Q: What does PET-OMat-S (machine-learned potential) give for rhombohedral TiWCo9Cu in R3m (uniaxial [1-100] strain of +1.5%)?
A: The energy difference ΔE with respect to the unstrained lattice is 1.883 meV atom⁻¹ and the uniaxial tensile stress (negative in compression) is 3.454 GPa.

Task: estimate the PET-OMat-S (machine-learned potential) result for monoclinic ScRhCoSi2 in C2 (uniaxial [100] strain of +1%).
Answer: energy difference ΔE with respect to the unstrained lattice 1.090 meV atom⁻¹ and uniaxial tensile stress (negative in compression) 2.323 GPa

Q: What does MACE-MPA-0 (machine-learned potential) give for TiCo2NiSi5 in P3m1 (+0.8% uniaxial strain along [11-20])?
A: The energy difference ΔE with respect to the unstrained lattice is 0.447 meV atom⁻¹ and the uniaxial tensile stress (negative in compression) is 1.308 GPa.

Task: estimate the GGA-PBEsol result for orthorhombic BaSe2Mo2O11 in Cmc21 ((010) in-plane biaxial strain of +1.5%).
Answer: energy difference ΔE with respect to the unstrained lattice 1.948 meV atom⁻¹ and ⟨σ∥⟩ (tension positive) 1.487 GPa

Task: estimate the PET-MAD-S 1.6 (machine-learned potential) result for trigonal Ir2Rh3Ag in P3m1 (uniaxial [0001] strain of +1.5%).
Answer: energy difference ΔE with respect to the unstrained lattice 3.178 meV atom⁻¹ and uniaxial tensile stress (negative in compression) 4.690 GPa

Task: estimate the MACE-MPA-0 (machine-learned potential) result for monoclinic K2AuCuSe2 in C2/m ((010) plane strained biaxially by +1.5%, remaining dimensions unchanged).
Answer: energy difference ΔE with respect to the unstrained lattice 2.173 meV atom⁻¹ and ⟨σ∥⟩ (tension positive) 0.682 GPa

Task: estimate the PET-MAD-S 1.6 (machine-learned potential) result for cubic MgAu2Ga in Fm-3m ((001) in-plane biaxial strain of +1.6%).
Answer: energy difference ΔE with respect to the unstrained lattice -0.324 meV atom⁻¹ and ⟨σ∥⟩ (tension positive) -0.150 GPa

Task: estimate the DFT-LDA result for ZrTeSe4 in C2/m (+3% biaxial strain in the (100) plane, other dimensions held).
Answer: energy difference ΔE with respect to the unstrained lattice 17.66 meV atom⁻¹ and ⟨σ∥⟩ (tension positive) 3.460 GPa

Q: What does MACE-MPA-0 (machine-learned potential) give for orthorhombic Y7Ni2TeSe in Imm2 (uniaxial [001] strain of +0.5%)?
A: The energy difference ΔE with respect to the unstrained lattice is 0.124 meV atom⁻¹ and the uniaxial tensile stress (negative in compression) is 0.306 GPa.

Q: What does rev-vdW-DF2 give for tetragonal PdN2F14 in I4/m ((001) in-plane biaxial strain of +3%)?
A: The energy difference ΔE with respect to the unstrained lattice is 1.302 meV atom⁻¹ and the ⟨σ∥⟩ (tension positive) is 0.592 GPa.

Task: estimate the GGA-PBEsol result for NiVO4 in C2/m (+3% uniaxial strain along [010], other dimensions held) (remark: doubtful).
Answer: energy difference ΔE with respect to the unstrained lattice 8.889 meV atom⁻¹ and uniaxial tensile stress (negative in compression) 8.175 GPa

Task: estimate the MACE-MPA-0 (machine-learned potential) result for rhombohedral Cd5Zn2Se3Te4 in R3m ([1-100]–[11-20] shear strain: +1.12%).
Answer: energy difference ΔE with respect to the unstrained lattice 0.209 meV atom⁻¹ and τ 0.187 GPa

Q: What does rVV10 give for CH7N7O4 in Pc (-1% biaxial strain in the (001) plane)?
A: The energy difference ΔE with respect to the unstrained lattice is 0.098 meV atom⁻¹ and the ⟨σ∥⟩ (tension positive) is -0.141 GPa.

Task: estimate the PET-MAD-S 1.6 (machine-learned potential) result for monoclinic Ni3AgSb2Bi in Cm (uniaxial [001] strain of -0.75%).
Answer: energy difference ΔE with respect to the unstrained lattice 0.329 meV atom⁻¹ and uniaxial tensile stress (negative in compression) -0.757 GPa

Task: estimate the MACE-MPA-0 (machine-learned potential) result for tetragonal InAl4As4Sb in I-4m2 ((001) in-plane biaxial strain of +1.6%).
Answer: energy difference ΔE with respect to the unstrained lattice 2.896 meV atom⁻¹ and ⟨σ∥⟩ (tension positive) 1.109 GPa

Q: What does MEAM (force field) give for orthorhombic Mn2FeCo4Ni5 in Pmm2 ((001) in-plane biaxial strain of +1.5%)?
A: The energy difference ΔE with respect to the unstrained lattice is 3.655 meV atom⁻¹ and the ⟨σ∥⟩ (tension positive) is 3.384 GPa.